Simulation summary

RPBE on rescaled r2SCAN geometries run on Rh [Fm-3m], free-standing 0.94 nm thick (110) film, 7 atomic layers (remark: not checked against measurements) finished: excess energy over the bulk crystal (0 K) = 0.402 eV/atom, excess energy per nominal surface area (0 K) = 2.15 J/m²
DFT-r2SCAN run on Ag [Fm-3m], free-standing 1.06 nm diameter [100] nanowire, 21 atoms per repeat (remark: not checked against measurements) finished: excess energy over the bulk crystal (0 K) = 0.459 eV/atom, excess energy per nominal surface area (0 K) = 1.13 J/m²
PBEsol on rescaled r2SCAN geometries run on cubic RhSi [P2_13], unsupported 0.54-nm-thick nanosheet with (111) faces, made, asymmetric slab of 8 atomic layers, Rh-terminated top surface cut 0.81 Å above the next Si layer (remark: not checked against measurements) finished: excess energy over the bulk crystal (0 K) = 0.637 eV/atom, excess energy per nominal surface area (0 K) = 2.16 J/m²
RPBE on rescaled r2SCAN geometries run on IrAl [Pm-3m], free-standing 2.33 nm thick (110) film, 11 atomic layers (remark: not checked against measurements) finished: excess energy over the bulk crystal (0 K) = 0.118 eV/atom, excess energy per nominal surface area (0 K) = 1.60 J/m²
PBEsol on rescaled r2SCAN geometries run on hexagonal VSi2 [P6_222], unsupported 0.42-nm-thick nanosheet with (0001) faces, made, number of atomic layers N = 2 (remark: not checked against measurements) finished: excess energy over the bulk crystal (0 K) = 0.862 eV/atom, excess energy per nominal surface area (0 K) = 2.34 J/m²
DFT-r2SCAN run on TiN [Fm-3m], free-standing 0.64 nm thick (100) film, 3 atomic layers (remark: not checked against measurements) finished: excess energy over the bulk crystal (0 K) = 0.274 eV/atom, excess energy per nominal surface area (0 K) = 1.47 J/m²
DFT-r2SCAN run on CoSi2 [Fm-3m], free-standing 0.82 nm thick (111) film, 8 atomic layers, both faces Si-terminated and cut 1.53 Å above the next Si layer (remark: not checked against measurements) finished: excess energy over the bulk crystal (0 K, surplus atoms referred to diamond Si) = 0.386 eV/atom, excess energy per nominal surface area (0 K, surplus atoms referred to diamond Si) = 2.03 J/m²
DFT-r2SCAN run on cubic Al3Sc [Pm-3m], unsupported 0.94-nm-thick nanosheet with (111) faces, made, number of atomic layers N = 4 (remark: not checked against measurements) finished: excess energy over the bulk crystal (0 K) = 0.310 eV/atom, excess energy per nominal surface area (0 K) = 1.38 J/m²